First-principles data

Calculations on wz-ZnO with Sc and compensating vacancies on 4.17% and 2.08% of the cation lattice sites, respectively (zero stress, one Zn45Sc2O48 SQS supercell, coherent switching path through the planar layered-hexagonal structure) with GGA-PBEsol (remark: the same calculation in r2SCAN+rVV10 missed its lab check; real films switch at far lower fields) yield a forward intrinsic coercive field (maximum-slope estimate from the switching path) of 14.0 MV/cm and a theoretical intrinsic coercivity from the steepest slope of the polarization-reversal path, backward of 15.2 MV/cm.
With r2SCAN+rVV10, we obtain for polar orthorhombic (Pca21) HfO2 with Sr on 6.25% of the cation sites and compensating vacancies on 3.12% of the O sites (stress-free, one quasi-random Hf30Sr2O62 cell, uniform polarization reversal through the tetragonal structure) (remark: this method missed its lab check; the tetragonal structure is distorted; real films switch at far lower fields) a forward intrinsic coercive field (maximum-slope estimate from the switching path) of 12.3 MV/cm and a theoretical intrinsic coercivity from the steepest slope of the polarization-reversal path, backward of 9.6 MV/cm.
Calculations on polar orthorhombic Hf0.5Zr0.5O2 (space group 29) with a cation-site Sn fraction of 18.8% (zero stress, single Hf13Zr13Sn6O64 SQS, homogeneous polarization switching via the tetragonal phase) with r2SCAN+rVV10 (remark: this method missed its lab check; real films switch at far lower fields) yield a forward intrinsic coercive field (maximum-slope estimate from the switching path) of 15.5 MV/cm and a theoretical intrinsic coercivity from the steepest slope of the polarization-reversal path, backward of 14.1 MV/cm.
Calculations on polar orthorhombic (Pca21) Hf0.5Zr0.5O2 with Gd on 6.25% of the cation sites and compensating vacancies on 1.56% of the O sites ((001) film at -3% biaxial strain, one quasi-random Hf15Zr15Gd2O63 cell, uniform polarization reversal with the polar and spacer layers swapping roles) with GGA-PBEsol (remark: the same calculation in r2SCAN+rVV10 missed its lab check; real films switch at far lower fields) yield a forward intrinsic coercive field (maximum-slope estimate from the switching path) of 10.5 MV/cm and a theoretical intrinsic coercivity from the steepest slope of the polarization-reversal path, backward of 6.9 MV/cm.
With LDA, we obtain for wurtzite AlN with Ca on 25% of the cation sites and Si on 25% of the cation sites (stress-free, one quasi-random Al24Ca12Si12N48 cell, uniform polarization reversal through the layered hexagonal structure) (remark: the same calculation in r2SCAN+rVV10 missed its lab check; real films switch at far lower fields) a forward intrinsic coercive field (maximum-slope estimate from the switching path) of 43.2 MV/cm and a theoretical intrinsic coercivity from the steepest slope of the polarization-reversal path, backward of 31.8 MV/cm.
Calculations on polar orthorhombic HfO2 (space group 29) with a cation-site Ti fraction of 12.5% (stress-free boundary conditions, one quasirandom Hf28Ti4O64 simulation cell, whole-cell polarization switching that swaps polar and spacer layers) with r2SCAN+rVV10 (remark: this method missed its lab check; real films switch at far lower fields) yield a forward intrinsic coercive field (maximum-slope estimate from the switching path) of 11.8 MV/cm and a theoretical intrinsic coercivity from the steepest slope of the polarization-reversal path, backward of 12.7 MV/cm.
With GGA-PBEsol, we obtain for polar orthorhombic (Pca2_1) HfO2, Gd on 6.25% of cation sites, Ti on 3.12% of cation sites, compensating O vacancies on 1.56% of O sites (zero stress, single Hf29Gd2TiO63 SQS, homogeneous polarization switching via Pbcm, O ions crossing the cation planes) (remark: the same calculation in r2SCAN+rVV10 missed its lab check; real films switch at far lower fields) a forward intrinsic coercive field (maximum-slope estimate from the switching path) of 17.1 MV/cm and a theoretical intrinsic coercivity from the steepest slope of the polarization-reversal path, backward of 19.4 MV/cm.
With r2SCAN+rVV10, we obtain for polar orthorhombic (Pca21) Hf0.5Zr0.5O2 with Yb on 12.5% of the cation sites and compensating vacancies on 3.12% of the O sites (stress-free, one quasi-random Hf14Zr14Yb4O62 cell, uniform polarization reversal with oxygen crossing the cation planes, through Pbcm) (remark: this method missed its lab check; real films switch at far lower fields) a forward intrinsic coercive field (maximum-slope estimate from the switching path) of 22.9 MV/cm and a theoretical intrinsic coercivity from the steepest slope of the polarization-reversal path, backward of 31.3 MV/cm.
With r2SCAN+rVV10, we obtain for polar orthorhombic Hf0.5Zr0.5O2 (space group 29) with a cation-site Ce fraction of 25% (zero stress, single Hf12Zr12Ce8O64 SQS, homogeneous polarization switching via Pbcm, O ions crossing the cation planes) (remark: this method missed its lab check; real films switch at far lower fields) a forward intrinsic coercive field (maximum-slope estimate from the switching path) of 12.9 MV/cm and a theoretical intrinsic coercivity from the steepest slope of the polarization-reversal path, backward of 13.2 MV/cm.
Calculations on polar orthorhombic (Pca21) HfO2 with Ca on 3.12% of the cation sites and compensating vacancies on 1.56% of the O sites ((111) film at -3% biaxial strain, one quasi-random Hf31CaO63 cell, uniform polarization reversal with oxygen crossing the cation planes, through Pbcm) with r²SCAN (remark: the same calculation in r2SCAN+rVV10 missed its lab check; real films switch at far lower fields) yield a forward intrinsic coercive field (maximum-slope estimate from the switching path) of 17.6 MV/cm and a theoretical intrinsic coercivity from the steepest slope of the polarization-reversal path, backward of 21.6 MV/cm.
With r2SCAN+rVV10, we obtain for polar orthorhombic (Pca21) HfO2 with Ce on 18.8% of the cation sites (stress-free, one quasi-random Hf26Ce6O64 cell, uniform polarization reversal with the polar and spacer layers swapping roles) (remark: this method missed its lab check; another path to the same state is lower; real films switch at far lower fields) a forward intrinsic coercive field (maximum-slope estimate from the switching path) of 14.0 MV/cm and a theoretical intrinsic coercivity from the steepest slope of the polarization-reversal path, backward of 13.7 MV/cm.
Calculations on Ba-substituted polar orthorhombic HfO2 with Ba on 3.12% of cation sites and 1.56% of the O sites vacant to compensate it (ε = 0% (biaxial), (111) film, Hf31BaO63 SQS supercell, uniform P reversal, oxygen moving across the cation planes via a Pbcm structure) with r2SCAN+rVV10 (remark: this method missed its lab check; real films switch at far lower fields) yield a forward intrinsic coercive field (maximum-slope estimate from the switching path) of 20.0 MV/cm and a theoretical intrinsic coercivity from the steepest slope of the polarization-reversal path, backward of 18.2 MV/cm.
Calculations on wurtzite GaN alloyed with Er at 50% of the cation sites (zero stress, one Ga24Er24N48 SQS supercell, coherent switching path through the planar layered-hexagonal structure) with GGA-PBEsol (remark: the same calculation in r2SCAN+rVV10 missed its lab check; real films switch at far lower fields) yield a forward intrinsic coercive field (maximum-slope estimate from the switching path) of 11.6 MV/cm and a theoretical intrinsic coercivity from the steepest slope of the polarization-reversal path, backward of 12.0 MV/cm.
With LDA, we obtain for wurtzite AlN alloyed with Gd at 33.3% of the cation sites ((0001) film with εxx = εyy = +1% in the film plane, one Al32Gd16N48 SQS supercell, all dipoles reversed together via the layered hexagonal structure) (remark: the same calculation in r2SCAN+rVV10 missed its lab check; real films switch at far lower fields) a forward intrinsic coercive field (maximum-slope estimate from the switching path) of 27.9 MV/cm and a theoretical intrinsic coercivity from the steepest slope of the polarization-reversal path, backward of 28.4 MV/cm.
With r2SCAN+rVV10, we obtain for wurtzite GaN (stress-free, uniform polarization reversal through the layered hexagonal structure) (remark: this method missed its lab check; real films switch at far lower fields) a forward intrinsic coercive field (maximum-slope estimate from the switching path) of 40.7 MV/cm and a theoretical intrinsic coercivity from the steepest slope of the polarization-reversal path, backward of 40.8 MV/cm.
Calculations on polar orthorhombic (Pca21) Hf0.5Zr0.5O2 with Lu on 12.5% of the cation sites and Ta on 12.5% of the cation sites (stress-free boundary conditions, one quasirandom Hf12Zr12Lu4Ta4O64 simulation cell, whole-cell polarization switching that swaps polar and spacer layers) with r2SCAN+rVV10 (remark: this method missed its lab check; another path to the same state is lower; real films switch at far lower fields) yield a forward intrinsic coercive field (maximum-slope estimate from the switching path) of 13.4 MV/cm and a theoretical intrinsic coercivity from the steepest slope of the polarization-reversal path, backward of 14.0 MV/cm.
With GGA-PBEsol, we obtain for Gd-substituted polar orthorhombic ZrO2 with Gd on 6.25% of cation sites and 1.56% of the O sites vacant to compensate it (film orientation (111), biaxial strain 0%, one Zr30Gd2O63 SQS, switching path: uniform, polar ↔ spacer layer swap) (remark: the same calculation in r2SCAN+rVV10 missed its lab check; real films switch at far lower fields) a forward intrinsic coercive field (maximum-slope estimate from the switching path) of 5.0 MV/cm and a theoretical intrinsic coercivity from the steepest slope of the polarization-reversal path, backward of 4.9 MV/cm.
Calculations on wurtzite-structure ZnO containing 4.17 at.% lithium and 4.17 at.% indium relative to total cations (zero stress, one Zn44Li2In2O48 SQS supercell, coherent switching path through the planar layered-hexagonal structure) with GGA-PBEsol (remark: the same calculation in r2SCAN+rVV10 missed its lab check; real films switch at far lower fields) yield a forward intrinsic coercive field (maximum-slope estimate from the switching path) of 16.1 MV/cm and a theoretical intrinsic coercivity from the steepest slope of the polarization-reversal path, backward of 15.9 MV/cm.
With LDA, we obtain for wurtzite Al0.75Sc0.25N with Ga on 8.33% of the cation sites ((0001) film at -3% biaxial strain, one quasi-random Al32Sc12Ga4N48 cell, uniform polarization reversal through the layered hexagonal structure) (remark: the same calculation in r2SCAN+rVV10 missed its lab check; real films switch at far lower fields) a forward intrinsic coercive field (maximum-slope estimate from the switching path) of 40.0 MV/cm and a theoretical intrinsic coercivity from the steepest slope of the polarization-reversal path, backward of 39.9 MV/cm.
With r2SCAN+rVV10, we obtain for wurtzite GaN alloyed with B at 4.17% of the cation sites ((0001) film with εxx = εyy = -1% in the film plane, one Ga46B2N48 SQS supercell, all dipoles reversed together via the layered hexagonal structure) (remark: this method missed its lab check; real films switch at far lower fields) a forward intrinsic coercive field (maximum-slope estimate from the switching path) of 44.9 MV/cm and a theoretical intrinsic coercivity from the steepest slope of the polarization-reversal path, backward of 44.9 MV/cm.
Calculations on polar orthorhombic (Pca21) Hf0.5Zr0.5O2 with Sc on 6.25% of the cation sites and compensating vacancies on 1.56% of the O sites ((111) film at +1% biaxial strain, one quasi-random Hf15Zr15Sc2O63 cell, uniform polarization reversal with the polar and spacer layers swapping roles) with r²SCAN (remark: the same calculation in r2SCAN+rVV10 missed its lab check; real films switch at far lower fields) yield a forward intrinsic coercive field (maximum-slope estimate from the switching path) of 10.5 MV/cm and a theoretical intrinsic coercivity from the steepest slope of the polarization-reversal path, backward of 10.1 MV/cm.
With r2SCAN+rVV10, we obtain for Ca-substituted polar orthorhombic ZrO2 with Ca on 3.12% of cation sites and 1.56% of the O sites vacant to compensate it (film orientation (001), biaxial strain -2%, one Zr31CaO63 SQS, switching path: uniform, polar ↔ spacer layer swap) (remark: this method missed its lab check; real films switch at far lower fields) a forward intrinsic coercive field (maximum-slope estimate from the switching path) of 8.7 MV/cm and a theoretical intrinsic coercivity from the steepest slope of the polarization-reversal path, backward of 7.2 MV/cm.
Calculations on polar orthorhombic HfO2 (space group 29) with a cation-site Ti fraction of 6.25% (film orientation (001), biaxial strain -2%, one Hf30Ti2O64 SQS, switching path: uniform, polar ↔ spacer layer swap) with LDA (remark: the same calculation in r2SCAN+rVV10 missed its lab check; real films switch at far lower fields) yield a forward intrinsic coercive field (maximum-slope estimate from the switching path) of 19.8 MV/cm and a theoretical intrinsic coercivity from the steepest slope of the polarization-reversal path, backward of 20.0 MV/cm.
Calculations on polar orthorhombic (Pca21) Hf0.5Zr0.5O2 with uncompensated vacancies on 3.12% of the O sites (stress-free, one quasi-random Hf16Zr16O62 cell, uniform polarization reversal with the polar and spacer layers swapping roles) with r²SCAN (remark: the same calculation in r2SCAN+rVV10 missed its lab check; real films switch at far lower fields) yield a forward intrinsic coercive field (maximum-slope estimate from the switching path) of 14.9 MV/cm and a theoretical intrinsic coercivity from the steepest slope of the polarization-reversal path, backward of 11.1 MV/cm.